Simulation summary

Task: estimate the r²SCAN result for an O atom (bonded to 3 Ga at 1.83 to 2.05 Å) in amorphous GaZnO_x (Ga/Zn = 5/1) (defect-free, quenched sample 3) (remark: such values missed their lab check; a learned potential made the glass).
Answer: oxygen-17 quadrupolar coupling C_Q 4.52 MHz and η_Q 0.73

Task: estimate the r²SCAN result for an O atom (bonded to 1 Ga and 3 Zn at 1.86 to 2.11 Å) in amorphous GaZnO_x (Ga/Zn = 1/1) (defect-free, quenched sample 6) (remark: such values missed their lab check; a learned potential made the glass).
Answer: oxygen-17 quadrupolar coupling C_Q -2.85 MHz and η_Q 0.71

Task: estimate the LAK on r2SCAN geometries result for an O atom (bonded to 4 In; 2.99 Å from the defect) at an O vacancy (charge +2; the missing O was bonded to 4 In; nearest metals In at 2.2 Å, In at 2.4 Å, In at 2.7 Å, In at 2.7 Å and In at 3.3 Å) in amorphous InGaO_x (In/Ga = 3/1) (remark: such values missed their lab check; a learned potential made the glass; includes a lasting rearrangement of the glass).
Answer: oxygen-17 quadrupolar coupling C_Q -3.50 MHz

Task: estimate the HSE06 on r2SCAN geometries result for an O atom (bonded to 2 In and 2 Zn; 2.84 Å from the defect) at an O vacancy (charge 0; the missing O was bonded to 3 In and 1 Zn; nearest metals In at 2.0 Å, Zn at 2.4 Å, In at 2.5 Å, In at 2.5 Å and In at 3.0 Å) in amorphous In-Ga-Zn oxide (In:Ga:Zn = 1:3:6) (remark: such values missed their lab check; a learned potential made the glass; it may ionize in a larger cell).
Answer: oxygen-17 quadrupolar coupling C_Q 3.91 MHz

Task: estimate the r²SCAN result for an O atom (bonded to 3 In and 1 Ga; 3.48 Å from the defect) at an O vacancy holding one H (charge -1; as H on metal; the missing O was bonded to 1 In, 2 Ga and 1 Zn; nearest metals Zn at 2.1 Å, In at 2.2 Å, Ga at 2.2 Å, Ga at 2.8 Å and Zn at 3.1 Å) in amorphous In-Ga-Zn-O (In:Ga:Zn = 1:4:1) (remark: such values missed their lab check; a learned potential made the glass; it may ionize in a larger cell; metals trap two of the electrons, and in HSE06 such forms are almost never as stable as charge +1).
Answer: oxygen-17 quadrupolar coupling C_Q 3.01 MHz and η_Q 0.14

Q: What does LAK on r2SCAN geometries give for an O atom (bonded to 2 In and 1 Zn; 3.61 Å from the defect) at an O vacancy (charge +2; the missing O was bonded to 1 In, 2 Ga and 1 Zn; nearest metals In at 2.3 Å, Ga at 2.3 Å, Ga at 2.4 Å, Zn at 2.9 Å and Ga at 3.0 Å) in amorphous In-Ga-Zn oxide (In:Ga:Zn = 3:2:1) (remark: such values missed their lab check; a learned potential made the glass)?
A: The oxygen-17 quadrupolar coupling C_Q is 3.38 MHz.

Task: estimate the r²SCAN result for an O atom (bonded to 1 In and 2 Ga at 1.88 to 2.23 Å) in amorphous In-Ga oxide (In:Ga = 1:1) (defect-free, quenched sample 5) (remark: such values missed their lab check; a learned potential made the glass).
Answer: oxygen-17 quadrupolar coupling C_Q 5.05 MHz and η_Q 0.42

Q: What does r²SCAN give for an O atom (bonded to 3 In and 1 Zn at 1.95 to 2.26 Å) in amorphous InZnO_x (In/Zn = 2/1) (defect-free, quenched sample 6) (remark: such values missed their lab check; a learned potential made the glass)?
A: The oxygen-17 quadrupolar coupling C_Q is 2.15 MHz and the η_Q is 0.73.

Task: estimate the LAK on r2SCAN geometries result for an O atom (bonded to 2 In and 1 Ga; 3.72 Å from the defect) at an O vacancy (charge 0; the missing O was bonded to 1 In and 2 Ga; nearest metals In at 1.7 Å, Ga at 1.8 Å, Ga at 2.8 Å, Ga at 3.1 Å and In at 3.3 Å) in amorphous In-Ga oxide (In:Ga = 1:2) (remark: such values missed their lab check; a learned potential made the glass; includes a lasting rearrangement of the glass).
Answer: oxygen-17 quadrupolar coupling C_Q 5.39 MHz

Task: estimate the r²SCAN result for an O atom (bonded to 4 Zn; 3.63 Å from the defect) at an O vacancy (charge 0; the missing O was bonded to 4 Zn; nearest metals Zn at 1.7 Å, Zn at 1.8 Å, Zn at 1.9 Å, Zn at 2.1 Å and Zn at 3.2 Å) in amorphous InZnO_x (In/Zn = 1/5) (remark: such values missed their lab check; a learned potential made the glass; it may ionize in a larger cell; the sign means little, as η is near 1).
Answer: oxygen-17 quadrupolar coupling C_Q -2.67 MHz and η_Q 0.96

Task: estimate the r²SCAN result for an O atom (bonded to 3 In at 2.04 to 2.17 Å) (the lower in coupling of 2 such) in amorphous form of In2O3 (defect-free, quenched sample 7) (remark: such values missed their lab check; a learned potential made the glass).
Answer: oxygen-17 quadrupolar coupling C_Q 4.89 MHz and η_Q 0.38

Q: What does HSE06 on r2SCAN geometries give for an O atom (bonded to 1 In, 1 Ga and 1 Zn; 2.78 Å from the defect) at an O vacancy (charge 0; the missing O was bonded to 2 Ga and 1 Zn; nearest metals Ga at 1.7 Å, Ga at 1.7 Å, Zn at 2.8 Å, Ga at 3.2 Å and Ga at 3.3 Å) in amorphous In-Ga-Zn-O (In:Ga:Zn = 1:3:2) (remark: such values missed their lab check; a learned potential made the glass)?
A: The oxygen-17 quadrupolar coupling C_Q is 5.47 MHz.

Q: What does r²SCAN give for an O atom (bonded to 2 Ga and 2 Zn; 3.93 Å from the defect) at an O vacancy with one H 2.3 Å away (charge -1; as H on metal; the missing O was bonded to 2 In and 1 Zn; the metals nearest to the vacant site are In at 1.6 Å, In at 1.8 Å, Zn at 2.3 Å, Zn at 2.8 Å and Zn at 3.3 Å) in amorphous In-Ga-Zn oxide (In:Ga:Zn = 2:1:2) (remark: such values missed their lab check; a learned potential made the glass; metals trap two of the electrons, and in HSE06 such forms are almost never as stable as charge +1)?
A: The oxygen-17 quadrupolar coupling C_Q is 1.49 MHz and the η_Q is 0.13.

Q: What does r²SCAN give for an O atom (bonded to 1 In, 2 Ga and 1 Zn; 2.80 Å from the defect) at an O vacancy holding one H (charge +1; as H on metal; the missing O was bonded to 2 In and 1 Ga; nearest metals Ga at 1.9 Å, In at 1.9 Å, In at 2.5 Å, Ga at 2.9 Å and Zn at 3.0 Å) in amorphous In-Ga-Zn-O (In:Ga:Zn = 2:3:1) (remark: such values missed their lab check; a learned potential made the glass)?
A: The oxygen-17 quadrupolar coupling C_Q is 3.14 MHz and the η_Q is 0.39.

Q: What does HSE06 on r2SCAN geometries give for an O atom (bonded to 2 Ga and 1 Zn at 1.82 to 1.93 Å) (the lower in coupling of 2 such) in amorphous In-Ga-Zn oxide (In:Ga:Zn = 1:2:1) (defect-free, quenched sample 7) (remark: such values missed their lab check; a learned potential made the glass)?
A: The oxygen-17 quadrupolar coupling C_Q is 5.02 MHz.

Task: estimate the LAK on r2SCAN geometries result for an O atom (bonded to 1 Ga and 3 Zn; 3.04 Å from the defect) at interstitial H (charge -1; as a hydroxyl; nearest metals Ga at 2.2 Å, Ga at 2.5 Å, Zn at 2.6 Å, Zn at 2.6 Å and Zn at 2.9 Å) in amorphous GaZnO_x (Ga/Zn = 1/5) (remark: such values missed their lab check; a learned potential made the glass; it may ionize in a larger cell; metals trap two of the electrons, and in HSE06 such forms are almost never as stable as charge +1).
Answer: oxygen-17 quadrupolar coupling C_Q 3.01 MHz

Q: What does LAK on r2SCAN geometries give for an O atom (bonded to 1 In and 3 Zn; 3.44 Å from the defect) at an O vacancy holding one H (charge -1; as H on metal; the missing O was bonded to 2 In and 2 Zn; nearest metals Zn at 1.7 Å, In at 1.8 Å, Zn at 2.0 Å, In at 2.4 Å and In at 3.5 Å) in amorphous In-Ga-Zn-O (In:Ga:Zn = 2:1:3) (remark: such values missed their lab check; a learned potential made the glass; it may ionize in a larger cell; metals trap two of the electrons, and in HSE06 such forms are almost never as stable as charge +1)?
A: The oxygen-17 quadrupolar coupling C_Q is -2.49 MHz.

Task: estimate the HSE06 on r2SCAN geometries result for an O atom (bonded to 1 In and 3 Zn; 3.04 Å from the defect) at an O vacancy (charge 0; the missing O was bonded to 2 In and 2 Zn; nearest metals In at 1.8 Å, Zn at 1.8 Å, Zn at 2.5 Å, In at 2.7 Å and Zn at 3.1 Å) in amorphous InZnO_x (In/Zn = 1/2) (remark: such values missed their lab check; a learned potential made the glass).
Answer: oxygen-17 quadrupolar coupling C_Q 2.02 MHz

Q: What does LAK on r2SCAN geometries give for an O atom (neighbours Ga at 1.82 Å (which has 4 O), Ga at 1.89 Å (4 O), Ga at 2.12 Å (5 O); 2.59 Å from the defect) at an O vacancy (charge 0; the missing O was bonded to 3 Ga; nearest metals Ga at 1.4 Å, Ga at 1.7 Å, Ga at 2.1 Å, Ga at 3.1 Å and Ga at 3.6 Å) in amorphous InGaO_x (In/Ga = 1/5) (remark: such values missed their lab check; a learned potential made the glass)?
A: The oxygen-17 quadrupolar coupling C_Q is 4.98 MHz and the η_Q is 0.66.

Q: What does HSE06 on r2SCAN geometries give for an O atom (bonded to 3 In and 1 Zn; 2.39 Å from the defect) at an O vacancy (charge 0; the missing O was bonded to 3 In and 1 Zn; nearest metals Zn at 1.5 Å, In at 2.1 Å, In at 2.1 Å, In at 2.6 Å and In at 3.5 Å) in amorphous In-Ga-Zn-O (In:Ga:Zn = 2:1:1) (remark: such values missed their lab check; a learned potential made the glass; it may ionize in a larger cell; the sign means little, as η is near 1)?
A: The oxygen-17 quadrupolar coupling C_Q is -3.90 MHz.

Q: What does HSE06 on r2SCAN geometries give for an O atom (bonded to 1 In, 1 Ga and 2 Zn; 2.32 Å from the defect) at an O vacancy holding one H (charge -1; as H on metal; the missing O was bonded to 2 Ga and 2 Zn; nearest metals Zn at 1.3 Å, Ga at 1.9 Å, Ga at 2.4 Å, Zn at 2.5 Å and Zn at 2.9 Å) in amorphous In-Ga-Zn-O (In:Ga:Zn = 1:1:4) (remark: such values missed their lab check; a learned potential made the glass; metals trap two of the electrons, and in HSE06 such forms are almost never as stable as charge +1)?
A: The oxygen-17 quadrupolar coupling C_Q is -2.20 MHz.

Q: What does r²SCAN give for an O atom (bonded to 3 Ga; 3.76 Å from the defect) (the higher in coupling of 2 such) at interstitial H (charge -1; as a hydroxyl; nearest metals Ga at 2.3 Å, Ga at 2.3 Å, Ga at 2.4 Å, Ga at 2.5 Å and Ga at 2.9 Å) in amorphous form of Ga2O3 (remark: such values missed their lab check; a learned potential made the glass; metals trap two of the electrons; includes a lasting rearrangement of the glass)?
A: The oxygen-17 quadrupolar coupling C_Q is 5.95 MHz and the η_Q is 0.72.

Q: What does r²SCAN give for an O atom (bonded to 2 In and 2 Zn; 3.19 Å from the defect) at an O vacancy (charge +2; the missing O was bonded to 2 In and 1 Zn; nearest metals Zn at 2.3 Å, In at 2.3 Å, In at 2.5 Å, Zn at 3.0 Å and Zn at 3.1 Å) in amorphous InZnO_x (In/Zn = 5/1) (remark: such values missed their lab check; a learned potential made the glass)?
A: The oxygen-17 quadrupolar coupling C_Q is 3.04 MHz and the η_Q is 0.32.

Q: What does LAK on r2SCAN geometries give for an O atom (bonded to 2 Ga and 1 Zn; 2.97 Å from the defect) at an O vacancy (charge +2; the missing O was bonded to 2 Ga and 1 Zn; nearest metals Zn at 2.2 Å, Ga at 2.9 Å, Ga at 3.4 Å, Ga at 3.4 Å and Zn at 3.4 Å) in amorphous Ga-Zn oxide (Ga:Zn = 2:1) (remark: such values missed their lab check; a learned potential made the glass; includes a lasting rearrangement of the glass)?
A: The oxygen-17 quadrupolar coupling C_Q is 4.21 MHz.